First-principles data

When CsGaH₄ in Pnma is calculated with PBEsol, the density is 3.12 g/cm³.
When Mn₂Pt₃(CN)₆ in R-3 is calculated with PBEsol, the density is 6.36 g/cm³ and the states at Fermi level is 0.09 per eV per atom.
When P₂S₂I₄ in C2/m is calculated with r²SCAN+D4, the density is 3.33 g/cm³ and the energy above competing phases is 34 meV/atom.
When FeNbVO₆ in P4₂nm is calculated with r²SCAN+U, the density is 5.12 g/cm³ and the energy above competing phases is 26 meV/atom.
When ZnNi₂O₄ in I4₁/amd is calculated with PBE, the density is 5.79 g/cm³, the energy above competing phases is -5 meV/atom, the cohesive energy is 4.27 eV/atom and the states at Fermi level is 0.56 per eV per atom.
We ran r²SCAN+D4 on N₄S₄O₃ in Fmm2 and found that its density is 2.08 g/cm³ and its energy above competing phases is 655 meV/atom.
When TlIn(CN2)2 in I-42d is calculated with r²SCAN+rVV10, the density is 4.90 g/cm³, the energy above competing phases is 109 meV/atom and the cohesive energy is 4.90 eV/atom.
We ran r2SCAN on Ruddlesden-Popper Sr₂ZrO₄ in I4/mmm and found that its density is 5.07 g/cm³, its energy above competing phases is 34 meV/atom and its cohesive energy is 6.33 eV/atom.
We ran r²SCAN+rVV10 on Bi₃SbI₂Br₂ in Cm and found that its density is 6.67 g/cm³, its energy above competing phases is 18 meV/atom and its cohesive energy is 2.47 eV/atom.
We ran PBE on CaBeF4 in I-42m and found that its density is 2.84 g/cm³, its energy above competing phases is 37 meV/atom and its cohesive energy is 5.29 eV/atom.
When SrPt₄Ge₄ in P4₂/nmc is calculated with r2SCAN, the density is 11.29 g/cm³, the energy above competing phases is 94 meV/atom, the cohesive energy is 5.03 eV/atom and the states at Fermi level is 0.42 per eV per atom.
When Cs₉Mn₅F₂₄ in I4/mmm is calculated with r²SCAN+U, the density is 4.29 g/cm³ and the energy above competing phases is 31 meV/atom.
When Co4F11 in P1 is calculated with r²SCAN+U, the density is 3.92 g/cm³.
When NaCa₅Fe₄O₁₀ in C2 is calculated with r²SCAN+U, the density is 4.21 g/cm³ and the energy above competing phases is 51 meV/atom.
We ran r²SCAN+U on MnInF3 in Pm-3m and found that its density is 4.94 g/cm³ and its energy above competing phases is 60 meV/atom.
We ran r²SCAN+rVV10 on ordered Ba₁.₅Ca₀.₅AuBi in P4₂/mcm and found that its density is 7.92 g/cm³ and its cohesive energy is 3.68 eV/atom.